## gaseous Pd(CO)4
PBE0-D3(BJ) results
Pd-C internuclear separation (center-ligand): 2.001 Å
IAO atomic charge at the Pd centre: 0.60 e
net Bader charge on the Pd center: 0.32 e